| compound | space group | method | theoretical band gap [eV] |
|---|---|---|---|
| PbMgSeTe | P3m1 | revTPSS | 1.10 |